ordered Ga0.5Al0.5N in P3m1, +1% equibiaxial strain in (0001) / r2SCAN / strain energy 2.920 meV/atom / average in-plane stress (σxx + σyy)/2 (tensile > 0) 4.513 GPa
1T-HfSe2 in P-3m1, +1.5% biaxial strain in the (0001) plane / optB88-vdW / strain energy 4.649 meV/atom / average in-plane stress (σxx + σyy)/2 (tensile > 0) 1.931 GPa
In2TeSe in Cm, -1.6% uniaxial strain along [100] / MACE-MPA-0+D3(BJ) (machine-learned potential) / strain energy 1.193 meV/atom / longitudinal stress in uniaxial tension (+) or compression (−) -0.724 GPa
PtRb2S2 in Immm, -3% equibiaxial strain in (001) / PET-OMAD-S (machine-learned potential) / strain energy 15.09 meV/atom / average in-plane stress (σxx + σyy)/2 (tensile > 0) -3.222 GPa
TiSiO4 (titanium orthosilicate) in Cmmm, -1.5% strain applied along the [100] axis / rigid-ion Morse (force field) / strain energy 2.272 meV/atom / longitudinal stress in uniaxial tension (+) or compression (−) -5.257 GPa
ordered Hg0.25Zn0.75S in P-4m2, -2.4% equibiaxial strain in (001) / CHGNet 0.3.0 (machine-learned potential) / strain energy 4.520 meV/atom / average in-plane stress (σxx + σyy)/2 (tensile > 0) -1.263 GPa
BiSbTe3 in P3m1, +4.5% uniaxial strain along [11-20], other dimensions held / r²SCAN+D3(BJ) / strain energy 14.31 meV/atom / longitudinal stress in uniaxial tension (+) or compression (−) 2.900 GPa
ordered MoS0.25Se0.25Te1.5 in P3m1, +1.6% equibiaxial strain in (0001) / rev-vdW-DF2 / strain energy 5.773 meV/atom / average in-plane stress (σxx + σyy)/2 (tensile > 0) 2.473 GPa
ZnSnO3 (zinc metastannate) in R3m, (0001) plane strained biaxially by +2.4%, remaining dimensions unchanged / r²SCAN+rVV10 / strain energy 15.65 meV/atom / average in-plane stress (σxx + σyy)/2 (tensile > 0) 8.681 GPa
Ge2Sc2Te5 in P-3m1, +0.5% strain applied along the [11-20] axis / rev-vdW-DF2 / strain energy 0.131 meV/atom / longitudinal stress in uniaxial tension (+) or compression (−) 0.327 GPa
ordered Ge0.5Si2Sn0.5C2 in Imm2, +1% equibiaxial strain in (001) / MACE-MPA-0 (machine-learned potential) / strain energy 1.730 meV/atom / average in-plane stress (σxx + σyy)/2 (tensile > 0) 2.087 GPa
MoO9W2 in Cmmm, (001) plane strained biaxially by +2.25%, remaining dimensions unchanged / PET-OMAD-S (machine-learned potential) / strain energy 20.24 meV/atom / average in-plane stress (σxx + σyy)/2 (tensile > 0) 9.208 GPa
ordered Si0.5Ge0.25Sn0.25 in P-4m2, -1.6% strain applied along the [110] axis / PET-OMAD-S (machine-learned potential) / strain energy 1.242 meV/atom / longitudinal stress in uniaxial tension (+) or compression (−) -1.020 GPa
KLaO6Zr2 in I-42m, -3.6% equibiaxial strain in (001) / SevenNet-l3i5 (machine-learned potential) / strain energy 30.86 meV/atom / average in-plane stress (σxx + σyy)/2 (tensile > 0) -9.804 GPa
As2GeK2 in Ibam, +1% equibiaxial strain in (001) / MACE-MPA-0 (machine-learned potential) / strain energy 1.107 meV/atom / average in-plane stress (σxx + σyy)/2 (tensile > 0) 0.546 GPa
ordered Ga0.4Al0.6P0.4As0.6 in Imm2, -3% equibiaxial strain in (100) / PET-OMAD-S+D3(BJ) (machine-learned potential) / strain energy 18.21 meV/atom / average in-plane stress (σxx + σyy)/2 (tensile > 0) -4.681 GPa